First-principles data

amorphous 5:1:6 indium-gallium-zinc oxide, O vacancy (charge +1; the missing O was bonded to 1 In and 3 Zn; nearest metals In at 1.6 Å, Zn at 2.0 Å, Zn at 2.2 Å, Zn at 2.6 Å and Zn at 3.0 Å) | LAK on r2SCAN geometries (remark: not checked against measurements; a learned potential made the glass; this form is never the stable one in HSE06) | standard deviation of the whole ESR pattern from In, Ga and H hyperfine splittings: 289.2 mT | standard deviation of the whole ESR pattern from In, Ga and H hyperfine splittings (without the nucleus that adds most): 6.1 mT | participation ratio of the spin (as a share of a cell of about 160 atoms): 0.055
bare alpha-Al2O3 (0001), Mo atom (in Cl4Mo; bonded to 4 Cl, and to 3 O of the surface) of the adsorbed product of the step MoCl5 → MoCl4* + Cl*, adsorbed at a surface density of 0.73 × 10¹⁴ per cm² | r2SCAN on r2SCAN+rVV10 geometries (remark: the product may have lower forms; less sure, as electrons probably drifted into a level that the hole pulls down) | Bader charge of Mo (with the core hole, counting its charge): 1.88 e | local spin moment of Mo (with the core hole): 0.83 μB | adsorbate's gain of Bader electrons with the core hole (which overstates the charge transfer): 0.64
TiSi (Pnma), randomly placed Ti vacancies, 12.0 per 100 lattice sites, or 24% of the Ti sites | r2SCAN on PBEsol geometries | rough share of the projected density of states at the Fermi level (on Ti): 89 % | rough share of the projected density of states at the Fermi level (on Si): 11 %
pristine (100) surface of TiN, reaction [C5H9O2]* + MoCl5 → Cl* + [C5H9O2]MoCl4* at a full inhibitor layer of pivalic acid (bound by tBuCOOH → C5H9O2* + ½ H2; 3.9 per nm²), A = 1.78 nm² per cell | r2SCAN+rVV10 (remark: not checked against measurements; from a constrained structure, not a true saddle; the reference layer relaxed to a lower form) | transition-state energy (relative to the separated reactants): 1.95 eV